Computed values

α-cristobalite SiO2(101) with 4.9 single silanols per nm², N atom (in C6H17HfN2O2; bonded to 2 C and Hf; one of 2 alike) of the adsorbed product of the step O-Hf(NEtMe)3* + H2O2 → O-Hf(NEtMe)2(OOH)* + HNEtMe (earlier: Hf(NEtMe)4 binds at O-H and loses NEtMe as HNEtMe), coverage 0.61 per nm² by HSE06 ΔSCF on r2SCAN+rVV10 geometries (remark: not checked against measurements; the product may have lower forms) → N 1s BE shift with respect to N attached to 2 C and one Hf in gas-phase tetrakis(ethylmethylamino)hafnium 0.07 eV
clean Mo(110), N atom (bonded to 2 C and Si, and to Mo of the surface) of intact adsorbed SiH3(NiPr2), surface concentration Γ = 0.89 nm⁻² by PBEsol ΔSCF on r2SCAN+rVV10 geometries (remark: not checked against measurements; at best metastable, as a reacted form is lower) → ΔE<sub>B</sub>(N 1s) relative to N bound to 2 C and Si in gaseous SiH<sub>3</sub>(NiPr<sub>2</sub>), after adding the work function Φ of the adsorbate-free surface -0.28 eV
Si3N4 on Si(001), N atom (bonded to 1 H at 1.02 Å and 3 Si at 1.79 to 1.88 Å; bonded to the added H; 2.0 Å into the amorphous Si3N4 from the interface) at interstitial H (charge +1; 1.5 Å into the amorphous Si3N4 from the interface) in a stack by PBEsol ΔSCF on HSE06 geometries (remark: atoms' shifts narrowly missed their lab check; one small model of the interface) → E<sub>B</sub>(N 1s, with defect) − E<sub>B</sub>(N 1s, same atom without defect) 2.62 eV, N 1s binding-energy shift excluding final-state screening, vs. the same atom with no defect 2.44 eV, final-state component of the N 1s CLS vs. the same atom in the defect-free cell 0.18 eV
hydroxyl-covered monoclinic HfO<sub>2</sub>(-111) with OH densities of 2.3 nm⁻² (terminal) and 2.3 nm⁻² (bridging), N atom (bonded to 2 C) of intact adsorbed 1,2,4-triazole, surface concentration Γ = 0.76 nm⁻² by r2SCAN ΔSCF on r2SCAN+rVV10 geometries (remark: not checked against measurements) → core-level N 1s binding-energy shift (relative to N bonded to 2 C in gaseous triazole) -0.63 eV, initial-state part of the N 1s shift (relative to N bonded to 2 C in gaseous triazole) 0.56 eV, final-state (screening) part of the N 1s shift (relative to N bonded to 2 C in gaseous triazole) -1.19 eV